{"compound": "an extra Ti atom in amorphous HfO2", "system": "mean over cells' lowest sites", "method": "HSE06 on r²SCAN geometries", "remark": "not checked against measurements; a learned potential made the glass; an electronic state is unsure; this method may prefer other sites; charge or spin leaves the guest in some cells", "(1+/0) defect level above the top of the valence band [eV]": 4.57}
{"compound": "clean InN(0001̄) 2x2, In adatom model", "system": "reaction GeH4(g) → GeH3* + H* (dissociative adsorption; GeH3 goes to the In adatom and H to the N rest atom) at an adatom and the nearest rest atom (bare In and bare N), surface cell area 1.30 nm²", "method": "HSE06-D3(BJ)//r²SCAN+rVV10", "remark": "not checked against measurements", "binding energy before reaction (negative if bound) [eV]": -0.54, "energy change on going from the separated reactants to the product [eV]": -3.56}
{"compound": "dissociation of adsorbed MoO₂I₂ into adsorbed MoO₂I and I on NH-precovered Mo(110) (10.7 NH per nm²)", "system": "1.12 nm² surface supercell", "method": "harmonic transition-state theory on rev-vdW-DF2", "remark": "this method missed its lab check on clean surfaces' barriers; the layer rearranges into a higher form than its reference, and a lower one may exist; may be too fast, as any rise to the separated fragments isn't counted", "log10 of the forward rate coefficient in s⁻¹ at 200 °C": 1.7, "log10 of the forward rate coefficient in s⁻¹ at 300 °C": 3.6, "log10 of the forward rate coefficient in s⁻¹ at 400 °C": 5.0, "log10 of the reactive uptake coefficient at 300 °C, excluding site blocking by the layer": 0.0}
{"compound": "ZB GaN containing 8.33% strontium and 8.33% silicon (cation basis)", "system": "cell and ions relaxed to zero stress, single Ga₄₀Sr₄Si₄N₄₈ SQS cell", "method": "r2SCAN", "remark": "not checked against measurements", "a-axis lattice parameter [Å]": 4.553}
{"compound": "hydroxylated monoclinic HfO₂ (1̄11) facet with 2.3 terminal OH and 2.3 μ-OH groups per nm²", "system": "C atom (in C9H24HfN3O3; bonded to 3 H and N; one of 3 alike) of the adsorbed product of the step O-Hf(NEtMe)3* + O3 → O-Hf(NEtMe)2(NMeCHMe-OOOH)* (earlier: Hf(NEtMe)4 binds at O-H and loses NEtMe as HNEtMe), adsorbed at a surface density of 0.76 × 10¹⁴ per cm²", "method": "r²SCAN ΔSCF on r²SCAN+rVV10 geometries", "remark": "not checked against measurements; the product may have lower forms", "carbon 1s core-electron binding-energy shift relative to C bonded to 3 H and N in gaseous Hf(NEtMe)4, averaged over 4 such atoms [eV]": 0.01, "initial state contribution to the C 1s XPS shift relative to C bonded to 3 H and N in Hf(NEtMe)4 vapour, mean of 4 such atoms [eV]": 0.76, "relaxation part of the C 1s core-level binding-energy shift relative to C with 3 H and N neighbors in isolated gas-phase tetrakis(ethylmethylamino)hafnium, averaged over 4 such atoms [eV]": -0.75}
{"compound": "rutile SnO₂", "system": "pair made of Ga replacing Sn and In replacing Sn, charge -1, spin 1/2, about Cs symmetry, nucleus: Sn with 6 O at 2.04 to 2.07 Å, 4.78 Å from the atom with the most spin", "method": "PBEsol on HSE06 geometries", "remark": "the isotropic part lacks core polarization", "isotropic ¹¹⁹Sn hyperfine coupling constant A_iso [MHz]": 27.9, "¹¹⁹Sn dipolar hyperfine coupling T (A∥ = a_iso + 2T) [MHz]": 0.41}
{"compound": "GaN:Mg,Si (16.7 and 16.7 cat%, respectively), layered hexagonal structure with the layers fixed flat", "system": "in-plane lattice fixed to that of wurtzite (0001) at -2% biaxial strain, one Ga₃₂Mg₈Si₈N₄₈ special quasirandom structure", "method": "LDA", "remark": "not checked against measurements", "a-axis lattice parameter [Å]": 3.080, "c-axis lattice parameter [Å]": 5.227}
{"compound": "B at the C site with added H near the interface between SiO₂ and 4H-SiC(112̄0)", "system": "interface 1, 2.2 Å inside the 4H-SiC", "method": "HSE06", "remark": "one site in one model; this method missed its lab check", "Fermi contact coupling of 11B at the atom carrying the most spin, charge state +1 [MHz]": 19.4}